double perovskite CaHe2ZrF6 / DFT (PBEsol) (remark: without LO-TO splitting) / highest zone-center phonon: 618 cm-1
Fr2Na3I5 in C2/m / r2SCAN meta-GGA (remark: without LO-TO splitting) / highest zone-center phonon: 156 cm-1
InTi3S6 in R-3 / MACE-MPA-0 (machine-learned potential) (remark: without LO-TO splitting) / highest zone-center phonon: 343 cm-1
ordered Mg2In2.5Ga0.5 in P4/mmm / DFT (PBEsol) (remark: without LO-TO splitting) / highest zone-center phonon: 202 cm-1
Zn3NiY in P21/m / PET-OMat-S (machine-learned potential) (remark: without LO-TO splitting) / highest zone-center phonon: 238 cm-1
Sn2InCu in P4/mmm / PET-OMat-S (machine-learned potential) (remark: without LO-TO splitting) / highest zone-center phonon: 112 cm-1
Ca2RhAl3 in P63/mmc / DFT (PBEsol) (remark: without LO-TO splitting) / highest zone-center phonon: 381 cm-1
Sn3FeCa in I4mm / DFT (PBEsol) (remark: without LO-TO splitting) / highest zone-center phonon: 274 cm-1
Pd6Ag5Bi in Cmmm / DFT (PBEsol) (remark: without LO-TO splitting) / highest zone-center phonon: 200 cm-1
FeNb6As2 in P-62m / DFT (PBEsol) (remark: without LO-TO splitting) / highest zone-center phonon: 275 cm-1
Bi2RhCa in P4/nmm / DFT (PBEsol) (remark: without LO-TO splitting) / highest zone-center phonon: 177 cm-1
Hg2CdS3 in Cmc21 / PET-MAD-S 1.6 (machine-learned potential) (remark: without LO-TO splitting) / highest zone-center phonon: 287 cm-1
Ag5PdBa6 in Cmmm / MACE-MPA-0 (machine-learned potential) (remark: without LO-TO splitting) / highest zone-center phonon: 84 cm-1
Ni2IrLa in R3m / DFT (PBEsol) (remark: without LO-TO splitting) / highest zone-center phonon: 260 cm-1
GaNiRhMn in F-43m / DFT (PBEsol) (remark: without LO-TO splitting) / highest zone-center phonon: 249 cm-1
W2SrO6 in C2/m / PET-MAD-S 1.6 (machine-learned potential) (remark: without LO-TO splitting) / highest zone-center phonon: 768 cm-1